Computed values

Bi(HSeO3)(SeO3) (space group Cc) | r2SCAN+rVV10 and r2SCAN | C11: 89.3 GPa | C12: 7.7 GPa | C13: 26.6 GPa | C22: 44.4 GPa | C23: 6.2 GPa | C33: 49.2 GPa